First-principles data

PET-MAD-S 1.6 (machine-learned potential) predicts that Ga3PAsSb in P3m1 (at the lattice parameters of In3PAsSb) has a lowest zone-center optical phonon frequency (negative if imaginary) of 36.31 cm^-1. SevenNet-l3i5 (machine-learned potential) gives Sn3SbO4F3 in R3 a lowest zone-center optical phonon frequency (negative if imaginary) of 55.06 cm^-1. r2SCAN gives defect chalcopyrite MnGa2S4 (ε_biax = +3% in the (001) plane, all other strains zero) a lowest zone-center optical phonon frequency (negative if imaginary) of 106.4 cm^-1. HSE06 predicts that Sr2PtAu3 in R-3m has a lowest zone-center optical phonon frequency (negative if imaginary) of 57.68 cm^-1.